According to r2SCAN+rVV10, Nb5GeSb2 in I4/mcm has a formation energy per atom of -0.41 eV per atom.
At the DFT (r2SCAN) level, Sr4HgAl6O14 in P42/mnm shows a formation energy per atom of -3.06 eV per atom.